Sc2Se3 (P-31c); HISS; computed widest gap near the Fermi level 2.220 eV; computed gap between filled and empty levels 2.220 eV [experiment: Sc2Se3 (Fddd): band gap 2.13 eV]
wurtz-kesterite ZnAg2SiS4, tellurium substituting for sulfur (site 4 of 4), 1 in 16; DFT-HSE06; computed widest gap near the Fermi level 2.660 eV; computed gap between filled and empty levels 2.660 eV [experiment: undoped ZnAg2SiS4 (monoclinic, Pc): band gap 3.28 eV (direct)]
trirutile-type lithium hexafluorogermanate, lead substituting for lithium, 1 in 8; GW (G0W0@r2SCAN) (remark: doubtful); computed widest gap near the Fermi level 4.084 eV
ScAlN2 (C2/m), P substituting for N (site 1 of 4), 1 in 16; DFT-PBEsol; computed widest gap near the Fermi level 0.446 eV; computed gap between filled and empty levels 0.446 eV